Simulation summary

When missing O atom near the interface of amorphous Al<sub>2</sub>O<sub>3</sub> with amorphous SiO<sub>2</sub> (5.2 Å into the amorphous Al2O3 from interface 1) is calculated with HISS (remark: one site in one model; a metastable level in HSE06; includes a wider rearrangement of the stack; the same calculation in HSE06 missed its lab check), the trap energy E<sub>T</sub> − E<sub>V</sub> for the +1/0 transition, with respect to the a-Al<sub>2</sub>O<sub>3</sub> valence band is 4.46 eV. When Ga on As's site near the interface of Al2O3 on In0.5Ga0.5As(110) (9.1 Å into the In0.5Ga0.5As from interface 2, the lower (110) face of In0.5Ga0.5As against Al2O3, at a site bonded to 2 Ga + 2 In) is calculated with hybrid DFT (HSE06) (remark: one site in one model; one charge is only metastable; this method missed its lab check), the trap energy E<sub>T</sub> − E<sub>V</sub> for the +1/0 transition, with respect to the a-Al<sub>2</sub>O<sub>3</sub> valence band is 3.29 eV and the E<sub>c</sub> − E(+1/0), amorphous Al<sub>2</sub>O<sub>3</sub> is 2.15 eV.